Simulation summary

Task: estimate the PET-OMat-S+D3(BJ) (machine-learned potential) result for chalcopyrite zinc silicon diphosphide (I-42d) ((001) in-plane biaxial strain of -0.8%).
Answer: ΔE vs. the undeformed cell 1.074 meV per atom and average in-plane stress (tensile positive) -1.188 GPa

Q: What does DFT-PBEsol give for ordered Hf0.25Zr0.25Ti0.5Si2 (Pm) (biaxially strained by +1.6% in the (100) plane, cell otherwise fixed)?
A: The DOS near EF (about ±0.4 eV) is 0.298 states/eV per atom, the ΔE vs. the undeformed cell is 7.326 meV per atom and the average in-plane stress (tensile positive) is 4.874 GPa.

Q: What does hybrid DFT (HSE06) give for LiOsCl6 (R-3)?
A: The E_form is -0.8 eV per atom.

Task: estimate the DFT (LDA) result for Sb4Te3 (R-3m) (uniaxial strain ∥ [11-20]: -1.5%).
Answer: ΔE vs. the undeformed cell 1.302 meV per atom and uniaxial stress (+ tensile, − compressive) -0.879 GPa

Task: estimate the DFT (LDA) result for FePdF6 (R-3).
Answer: magnetic moment 0.5 μ_B/atom

Q: What does LAK give for Nb6MnTl (Pm-3)?
A: The DOS near EF (about ±0.2 eV) is 0.641 states/eV per atom.

Q: What does PET-OMAD-S (machine-learned potential) give for wurtzite zinc telluride (P63mc) (initialized in the wurtzite phase)?
A: The total energy with respect to the P63mc structure (form 1) is 2.17 meV per atom.

Q: What does DFT (r2SCAN) give for RuPtAl2 (Fmm2)?
A: The volume is 14 Å^3/atom.